Calculated properties

compound	symmetry	case	method	remark	result
CaBiGaO₄	No. 61	treated as non-magnetic	r2SCAN+U	-	ΔHf -2.27 eV/atom
La₂CuTi₂O₈	No. 65	-	HSE06	-	calculated minimum vertical gap between the valence and conduction bands 2.88 eV; D_calc 6.13 g/cc; E_hull (compound itself excluded from the hull) 148 meV per atom
Sr₂IrSiSe₆	No. 4	-	r²SCAN	-	ΔHf -1.19 eV/atom
FeP3N6	Ibam	-	r2SCAN+rVV10	-	V/N 10.7 Å³/atom
La₂FeTe₄	No. 71	-	r2SCAN+rVV10	-	largest local moment 2.88 Bohr magnetons; Fermi-level spin polarization magnitude 26 %
MnGeO₄	No. 31	-	r2SCAN+U	-	V/N 9.3 Å³/atom
Th₂SbON (105) surface	No. 119	-	r2SCAN+rVV10	may be polar	specific surface energy 1.35 J m-2
Al₂RuO₅	No. 15	-	r²SCAN	-	largest local moment 0.94 Bohr magnetons; saturation magnetic polarisation Js 0.00 T; energy of the lowest non-ferromagnetic order relative to the ferromagnetic state -216 meV per magnetic atom
Fe₂SeS₂	No. 1	-	r2SCAN+rVV10	-	ΔHf -0.32 eV/atom
InVMoF₆ (110) surface	No. 46	-	r²SCAN	-	specific surface energy 0.55 J m-2
YPtBi	No. 216	-	r2SCAN+D4	-	V/N 24.9 Å³/atom
Na₃FeSc₂Ir₂O₉	No. 160	-	r²SCAN	-	magnetisation with non-collinear order allowed 0.00 T; m_net per magnetic atom (spins free to rotate) 0.00 Bohr magnetons
SrCe2Se4	I-42d	-	r²SCAN	not an altermagnet	spin polarisation of the current along its most favourable direction 0.00 %; maximum altermagnetic splitting ΔE_max 0.00 eV; average altermagnetic spin splitting 0.000 eV
CrTiF₈	No. 2	-	r2SCAN+U+rVV10	-	V/N 13.2 Å³/atom
Ni₂Pd₂PtAg	No. 123	double counting: fixed, bands: pbesol, kelvin: 600	PBEsol+DMFT at 600 K with a fixed double counting, paramagnetic	-	band gap of the paramagnetic state from DMFT 0.0 eV; m*/m_DFT from DMFT 1.72; coefficient of the T-linear electronic heat capacity per formula unit in DMFT 47.0 mJ/(mol K²); DMFT long-time local moment along one axis in the paramagnetic state, maximum over sites 0.43 Bohr magnetons; largest equal-time local moment ⟨m_z²⟩^(1/2) from dynamical mean-field theory (DMFT) 1.07 Bohr magnetons
CoPtSn₂	No. 164	double counting: fixed, bands: pbesol, kelvin: 600	PBEsol+DMFT at 600 K with a fixed double counting, paramagnetic	-	band gap of the paramagnetic state from DMFT 0.0 eV; m*/m_DFT from DMFT 1.27; coefficient of the T-linear electronic heat capacity per formula unit in DMFT 6.3 mJ/(mol K²); DMFT long-time local moment along one axis in the paramagnetic state, maximum over sites 0.17 Bohr magnetons; largest equal-time local moment ⟨m_z²⟩^(1/2) from dynamical mean-field theory (DMFT) 1.37 Bohr magnetons